formula & system & theory & remark & result \\
\hline
vacant N site near the interface of SiO2 on both polar faces of Al0.25Ga0.75N & 0.7 Å into the Al0.25Ga0.75N from interface 2, the N face, (000-1), of Al0.25Ga0.75N against SiO2, at a site bonded to 1 Al + 2 Ga + 1 Si & r2SCAN & one site in one model; a metastable level in HSE06; the defect moves or rebonds away from this site; includes a wider rearrangement of the stack; its rebonding leaves an atom further out short of a bond; the same calculation in HSE06 missed its lab check & ε(+3/+2) − E_VBM, Al0.25Ga0.75N 1.43 eV; ε(+2/+1) − E_VBM, Al0.25Ga0.75N 0.14 eV \\
an N vacancy near the interface of Si3N4 on the polar faces of Al0.25Ga0.75N & 5.9 Å into the Al0.25Ga0.75N from interface 2, the N face, (000-1), of Al0.25Ga0.75N against Si3N4, at a site bonded to 2 Al + 2 Ga & r2SCAN & one site in one model; one charge is only metastable; the same calculation in HSE06 missed its lab check & ε(0/-1) − E_VBM, Al0.25Ga0.75N 3.06 eV \\